tetragonal Ca2YbCu2O4Br2 in I4/mmm
functional: r2SCAN+rVV10
Cu–O nearest-neighbor distance: 1.93 Å
Yb–O nearest-neighbor distance: 2.45 Å
Ca–O nearest-neighbor distance: 2.49 Å
Cu–Br nearest-neighbor distance: 3.01 Å

hexagonal Nd2Co7B3 in P6/mmm
functional: r2SCAN
Co–B nearest-neighbor distance: 2.07 Å
Co–Co nearest-neighbor distance: 2.45 Å
Nd–Co nearest-neighbor distance: 2.91 Å

tetragonal CaLa12In3 in P4/mmm
functional: r2SCAN
La–La nearest-neighbor distance: 3.55 Å
La–In nearest-neighbor distance: 3.59 Å
Ca–La nearest-neighbor distance: 3.62 Å

orthorhombic Y2CuGa3 in Pmm2
functional: r2SCAN
Cu–Ga nearest-neighbor distance: 2.43 Å
Ga–Ga nearest-neighbor distance: 2.53 Å
Y–Ga nearest-neighbor distance: 3.03 Å
Y–Cu nearest-neighbor distance: 3.05 Å

monoclinic LiBa2GeH in P21/m
functional: r2SCAN+rVV10
Li–H nearest-neighbor distance: 2.05 Å
Ba–H nearest-neighbor distance: 2.82 Å
Li–Ge nearest-neighbor distance: 2.82 Å

triclinic Sc2Mn17C3 in P1
functional: r2SCAN
Mn–C nearest-neighbor distance: 1.90 Å
Mn–Mn nearest-neighbor distance: 2.40 Å
Sc–C nearest-neighbor distance: 2.50 Å

orthorhombic Rb2NiVS4 in Fddd
functional: r2SCAN+rVV10
V–S nearest-neighbor distance: 2.17 Å
Ni–S nearest-neighbor distance: 2.23 Å
Rb–S nearest-neighbor distance: 3.38 Å

orthorhombic Ba3Ga8 in Immm
functional: r2SCAN
Ga–Ga nearest-neighbor distance: 2.54 Å
Ba–Ga nearest-neighbor distance: 3.39 Å

orthorhombic Ta5VRu6 in Immm
functional: r2SCAN
Ta–Ru nearest-neighbor distance: 2.62 Å
V–Ru nearest-neighbor distance: 2.79 Å

RbCdScCl6 in P-31c
functional: r2SCAN+rVV10
Sc–Cl nearest-neighbor distance: 2.50 Å
Cd–Cl nearest-neighbor distance: 2.63 Å
Rb–Cl nearest-neighbor distance: 3.23 Å

TiICl3 in P21/m
functional: r2SCAN+rVV10
Ti–Cl nearest-neighbor distance: 2.18 Å
Ti–I nearest-neighbor distance: 2.53 Å

Zr2Co in Pnma
functional: r2SCAN
Zr–Co nearest-neighbor distance: 2.47 Å

tetragonal Ba2TiO3F in P4/nmm
functional: r2SCAN+U
Ti–O nearest-neighbor distance: 1.99 Å
Ti–F nearest-neighbor distance: 2.53 Å
Ba–O nearest-neighbor distance: 2.65 Å

cubic Rb2AgCuF6 in Fm-3m
functional: r2SCAN+U
Cu–F nearest-neighbor distance: 1.93 Å
Ag–F nearest-neighbor distance: 2.30 Å
Rb–F nearest-neighbor distance: 3.00 Å

Rb8O5 in C2/m
functional: r2SCAN+rVV10
Rb–O nearest-neighbor distance: 2.65 Å

monoclinic Zr2Ti3Ni4 in P21/c
functional: r2SCAN
Ni–Ni nearest-neighbor distance: 2.35 Å
Ti–Ni nearest-neighbor distance: 2.42 Å
Zr–Ni nearest-neighbor distance: 2.66 Å

CsCeScS5 in Cmcm
functional: r2SCAN+rVV10
S–S nearest-neighbor distance: 2.08 Å
Sc–S nearest-neighbor distance: 2.56 Å
Ce–S nearest-neighbor distance: 2.77 Å
Cs–S nearest-neighbor distance: 3.50 Å

trigonal ZrTeS in P3m1
functional: r2SCAN+rVV10
Zr–S nearest-neighbor distance: 2.56 Å
Zr–Te nearest-neighbor distance: 2.91 Å

cubic Ca3Ir4Si4 in I-43m
functional: r2SCAN
Ir–Si nearest-neighbor distance: 2.28 Å
Ca–Si nearest-neighbor distance: 3.04 Å

triclinic LaI4 in P-1
functional: r2SCAN+rVV10
I–I nearest-neighbor distance: 2.86 Å
La–I nearest-neighbor distance: 3.14 Å

Cs3Mg2GeBr9 in P-3m1
functional: r2SCAN+rVV10
Mg–Br nearest-neighbor distance: 2.67 Å
Ge–Br nearest-neighbor distance: 2.77 Å
Cs–Br nearest-neighbor distance: 3.81 Å

Rb2U3TaO12 in C2/m
functional: r2SCAN+U
Ta–O nearest-neighbor distance: 1.98 Å
U–O nearest-neighbor distance: 2.06 Å
Rb–O nearest-neighbor distance: 3.07 Å

LiAcRuH6 in P-6m2
functional: r2SCAN
Ru–H nearest-neighbor distance: 1.68 Å
Li–H nearest-neighbor distance: 1.90 Å
Ac–H nearest-neighbor distance: 2.68 Å

orthorhombic Y3Mg2Au4 in Amm2
functional: r2SCAN
Mg–Au nearest-neighbor distance: 2.69 Å
Au–Au nearest-neighbor distance: 2.97 Å
Y–Au nearest-neighbor distance: 3.05 Å

VCrB3 in Cmcm
functional: r2SCAN
B–B nearest-neighbor distance: 1.70 Å
V–B nearest-neighbor distance: 2.21 Å
Cr–B nearest-neighbor distance: 2.28 Å

LiCuP2O6 in C2/c
functional: r2SCAN
P–O nearest-neighbor distance: 1.47 Å
Li–O nearest-neighbor distance: 1.86 Å
Cu–O nearest-neighbor distance: 1.88 Å

monoclinic Tl3UGe2Se6 in C2/m
functional: r2SCAN+rVV10
U–Se nearest-neighbor distance: 2.75 Å
Ge–Se nearest-neighbor distance: 2.81 Å
Tl–Se nearest-neighbor distance: 3.25 Å

monoclinic LiPbLuSe3 in C2/m
functional: r2SCAN
Li–Se nearest-neighbor distance: 2.63 Å
Lu–Se nearest-neighbor distance: 2.79 Å
Pb–Se nearest-neighbor distance: 3.04 Å

trigonal BiGaAsO6 in P-31c
functional: r2SCAN
As–O nearest-neighbor distance: 1.83 Å
Ga–O nearest-neighbor distance: 1.96 Å
Bi–O nearest-neighbor distance: 2.28 Å

monoclinic Na2CeVO4 in P2/m
functional: r2SCAN+U
V–O nearest-neighbor distance: 2.16 Å
Ce–O nearest-neighbor distance: 2.22 Å
Na–O nearest-neighbor distance: 2.38 Å

Ca3In2Si3O12 in Ia-3d
functional: r2SCAN
Si–O nearest-neighbor distance: 1.65 Å
In–O nearest-neighbor distance: 2.15 Å
Ca–O nearest-neighbor distance: 2.41 Å

Mg2ZnIn3 in Cm
functional: r2SCAN
Zn–In nearest-neighbor distance: 2.77 Å
Mg–Zn nearest-neighbor distance: 3.00 Å